DFT results

formula, space group, method, result
Cs4TlBr5, "I4, tetragonal", r²SCAN+rVV10, gap slope with pressure -86.4 meV/GPa; calculated gap slope with log volume 1.22 eV; calculated least direct gap slope with log volume 1.22 eV; hydrostatic bulk modulus 14.1 GPa
olivine-type Er2ZnS4, -, DFT-r2SCAN, mean Bader charge (Er) 2.01 e; mean Bader charge (Zn) 0.95 e; mean Bader charge (S) -1.25 e
MgCo2(PO4)2F2, P-1, r²SCAN+U, elastic constant (C11) 202 GPa; elastic constant (C12) 47.2 GPa; elastic constant (C13) 60.6 GPa; elastic constant (C22) 231 GPa; elastic constant (C23) 54.1 GPa; elastic constant (C33) 138 GPa
PuVCl6, C2/m, r²SCAN+U+rVV10, states at Fermi level with spin-orbit coupling 0.44 per eV per atom
C9H18ClNO2, "P21, monoclinic", r²SCAN+rVV10, quadrupole coupling size (Cl) 5.60 MHz; highest NQR line (Cl) 2.80 MHz
diindium pentatelluride(II), -, r²SCAN+rVV10, mean Bader charge (In) 0.81 e; mean Bader charge (Te) -0.32 e
TaIr2, "Cmmm, orthorhombic", DFT-r2SCAN, volume 15.2 Å³ per atom
Y2Cu3AgGa4, "P-4m2, tetragonal", DFT-r2SCAN, unscreened plasma energy of free electrons 6.01 eV; least unscreened plasma energy over polarisations 5.79 eV; lowest plasmon 13.75 eV; plasmonic quality −ε1/ε2 at 633 nm 0.92; sunlight absorbed by an opaque piece 34 %; daylight through a 10 nm film 38 %
C12H18MnO14S2, "P-1, triclinic", r²SCAN+U+rVV10, mean Bader charge (Mn) 1.62 e; mean Bader charge (H) 0.53 e; mean Bader charge (C) 0.49 e; mean Bader charge (O) -1.27 e; mean Bader charge (S) 0.34 e
W3Te4Se2, P-6m2, r²SCAN+rVV10, distance to the next valence band 0.04 eV
MnRhSn, "P63/mmc, hexagonal", DFT-r2SCAN, calculated band gap with spin-orbit coupling 0.00 eV
CaLa3Co2O8, "Cm, monoclinic", r²SCAN+U, bulk over shear modulus 2.10; longitudinal sound speed 6.03 km/s; transverse sound speed 3.25 km/s; mean sound speed 3.63 km/s; Debye temperature 457 K; minimum lattice thermal conductivity 1.2 W/(m K)
Y5ZnAl4, P4/mmm, DFT-r2SCAN, unscreened plasma energy of free electrons 3.27 eV; least unscreened plasma energy over polarisations 2.53 eV; lowest plasmon 13.45 eV; plasmonic quality −ε1/ε2 at 633 nm 0.04; sunlight absorbed by an opaque piece 43 %; daylight through a 10 nm film 17 %
LaMg2PtSn, "I4mm, tetragonal", DFT-r2SCAN, quadrupole coupling size (Mg) 4.41 MHz; highest NQR line (Mg) 1.24 MHz; field gradient Vzz (Sn) 8.60 ×10²¹ V/m²; field gradient's asymmetry (Sn) 0.00
Ca2Zn4In3Ga, "P-4m2, tetragonal", DFT-r2SCAN, "electrons per atom (filled shells, Ga 4s) 1.4; band centre from the Fermi level (filled shells, Ga 4s) -6.05 eV; electrons per atom (filled shells, Ga 4p) 2.8; band centre from the Fermi level (filled shells, Ga 4p) -2.86 eV"
Sr3In9Sn2, "Immm, orthorhombic", DFT-r2SCAN, absorption of a small sphere in water (400 to 700 nm) 12 μm²/μm³; absorption of a small sphere in water (700 to 1350 nm) 4.0 μm²/μm³
K6Co2O5, "P42/mnm, tetragonal", DFT-HSE06, calculated least direct gap 2.84 eV
CoPt9In2, "P4/mmm, tetragonal", DFT-r2SCAN, formation energy -0.32 eV per atom
FrY(CO3)2, "C2/c, monoclinic", r²SCAN shifted to the HSE06 gap, onset of direct absorption at 1 per μm 6.59 eV; calculated onset above band gap 0.56 eV; onset of direct absorption at 10 per μm 7.47 eV; direct absorption at 589 nm 0.00 per μm; efficiency of an ideal solar cell 0.5 μm thick by direct absorption 0.0 %
C7H3AgN2O6, "P21/c, monoclinic", r²SCAN+rVV10, "electrons per atom (filled shells, N 2p) 1.8; band centre from the valence band top (filled shells, N 2p) -8.69 eV; electrons per atom (filled shells, H 1s) 0.6; band centre from the valence band top (filled shells, H 1s) -6.68 eV"
LiCaGdSe3, "C2/m, monoclinic", DFT-r2SCAN, magnetic moment 0.00 μB per atom
C5H5ClN2, "P21/c, monoclinic", r²SCAN+rVV10 shifted to the HSE06 gap, refractive index at long wavelengths 1.81; electronic permittivity 3.26; refractive index at 589 nm 1.86; birefringence at long wavelengths 0.129; birefringence at 589 nm 0.137; Abbe number 19
Cs2PtSb2, Cmcm, r²SCAN+rVV10 shifted to the HSE06 gap, refractive index at 589 nm (along a) 2.58; refractive index at 589 nm (along b) 3.02; refractive index at 589 nm (along c) 3.74
LuPt2B, "P6222, hexagonal", DFT-r2SCAN, quadrupole coupling size (B) 1.13 MHz; highest NQR line (B) 0.567 MHz